Computed values

formula; system; theory; remark; result
α-cristobalite SiO2(101) with 4.9 single Si-OH groups per nm²; "reaction O-Hf(MeCp)2(OMe)* + NH3 → O-Hf(MeCp)2(NH2)* + MeOH (co-reactant's ligand exchange; following O-H* + Hf(MeCp)2Me(OMe) → O-Hf(MeCp)2(OMe)* + CH4; the grafted Hf is bonded to one O of the surface), periodic surface cell, 1.63 nm²"; ωB97M-V//r²SCAN+rVV10; "r2SCAN+rVV10 missed its lab check on barriers; a higher saddle may lie on the way; a lower path may exist"; "E_a (relative to the adsorbed state) 1.44 eV; transition-state energy relative to the separated reactants 1.01 eV; reverse activation energy from an intermediate 0.98 eV"
clean (110) surface of GaSb; reaction Sn (adatom) + Ga (top layer) → Sn (top layer) + Ga (adatom) (an adatom's exchange into the top layer), periodic surface cell, 1.58 nm²; rev-vdW-DF2//r²SCAN+rVV10; not checked against measurements; "activation energy E_a 0.85 eV; reverse barrier 1.04 eV"